Computed values

r²SCAN predicts that GeTe (No. 160) (polar rhombohedral structure, in uniaxial strain normal to (10-10), lateral lattice held) has a strain energy at 1.2% tensile strain of 1.1 meV/atom, a strain energy at 2.1% tensile strain of 3.1 meV/atom, a strain energy at 2.6% tensile strain of 4.4 meV/atom, a strain energy at 3% tensile strain of 5.9 meV/atom, a strain energy at 3.4% tensile strain of 7.3 meV/atom and a strain energy at 3.8% tensile strain of 8.5 meV/atom.
r²SCAN gives RuSi (Pm-3m) (in shear on (123) along [11-1], other stresses relaxed) a strain energy at 1.4% shear strain of 1.0 meV/atom, a strain energy at 3.5% shear strain of 6.1 meV/atom, a strain energy at 7% shear strain of 25.0 meV/atom and a strain energy at 10.5% shear strain of 55.9 meV/atom.
r²SCAN gives Si2Zr (No. 63) (C49-type, c < a < b, uniaxial tensile stress along [001], other stress components zero) (remark: past the first instability in r2SCAN) a strain energy at 25% tensile strain of 463.5 meV/atom and a strain energy at 27.5% tensile strain of 530.2 meV/atom.
r²SCAN gives InP (No. 186) (wurtzite phase, under uniaxial tensile stress in the [2-1-10] direction) a strain energy at 15% tensile strain of 125.1 meV/atom, a strain energy at 17.5% tensile strain of 160.7 meV/atom, a strain energy at 20% tensile strain of 197.8 meV/atom, a strain energy at 22.5% tensile strain of 235.7 meV/atom, a strain energy at 25% tensile strain of 273.6 meV/atom and a strain energy at 27.5% tensile strain of 310.9 meV/atom.
r²SCAN predicts that an ordered alloy with gold at a site fraction x = 1/16 on the tungsten sublattice of W (No. 229) (neutral W15Au supercell, space group Pm-3m, uniaxial tension along [100], transverse stresses relaxed) has a strain energy at 1% tensile strain of 1.7 meV/atom, a strain energy at 2.5% tensile strain of 10.3 meV/atom, a strain energy at 5% tensile strain of 38.2 meV/atom, a strain energy at 7.5% tensile strain of 78.7 meV/atom, a strain energy at 10% tensile strain of 126.9 meV/atom and a strain energy at 12.5% tensile strain of 177.1 meV/atom.
r²SCAN predicts that an ordered alloy with Re on 1 of 16 Mo sites in Mo (Im-3m) (neutral Mo15Re cell of symmetry Pm-3m, in tension along [100], other stresses relaxed) has a strain energy at 13.8% tensile strain of 261.3 meV/atom and a strain energy at 15% tensile strain of 294.3 meV/atom.
r²SCAN predicts that Al3Zr (No. 139) (DO₂₃, stretched along [100] with transverse and shear stresses relaxed) has a strain energy at 1% tensile strain of 1.1 meV/atom, a strain energy at 2.5% tensile strain of 6.6 meV/atom, a strain energy at 5% tensile strain of 25.5 meV/atom, a strain energy at 7.5% tensile strain of 55.1 meV/atom and a strain energy at 10% tensile strain of 93.7 meV/atom.
GGA-PBEsol predicts that Ni (No. 225) (under (111)[-1-12] shear, all other stress components relaxed) (remark: past the first instability in PBEsol) has a strain energy at 17.5% shear strain of 92.8 meV/atom, a strain energy at 21% shear strain of 130.5 meV/atom, a strain energy at 24.5% shear strain of 170.7 meV/atom, a strain energy at 28% shear strain of 211.9 meV/atom and a strain energy at 31.5% shear strain of 252.4 meV/atom.
r²SCAN predicts that TiB2 (P6/mmm) (AlB2-type structure, in tension along [0001], other stresses relaxed) has a strain energy at 15% tensile strain of 211.8 meV/atom, a strain energy at 17.5% tensile strain of 276.6 meV/atom, a strain energy at 20% tensile strain of 346.2 meV/atom, a strain energy at 22.5% tensile strain of 419.6 meV/atom and a strain energy at 25% tensile strain of 496.1 meV/atom.
r²SCAN gives GaSb (No. 216) (uniaxial deformation normal to the (100) planes, Poisson effect suppressed) a strain energy at 36% tensile strain of 630.1 meV/atom, a strain energy at 39% tensile strain of 703.9 meV/atom and a strain energy at 42% tensile strain of 775.8 meV/atom.
r²SCAN gives an ordered alloy with bismuth at a site fraction x = 1/16 on the germanium sublattice of Ge (No. 227) (neutral Ge15Bi supercell, space group F-43m, uniaxial tension along [111], all other stress components relaxed) (remark: the structure may change to another form before the highest stress) a strain energy at 12.5% tensile strain of 100.3 meV/atom, a strain energy at 15% tensile strain of 138.6 meV/atom, a strain energy at 17.5% tensile strain of 179.3 meV/atom, a strain energy at 18.8% tensile strain of 199.6 meV/atom and a strain energy at 20% tensile strain of 219.3 meV/atom.
r²SCAN predicts that O2Ti (No. 141) (anatase, tension in the [001] direction, remaining stresses allowed to relax) has a strain energy at 15% tensile strain of 80.7 meV/atom.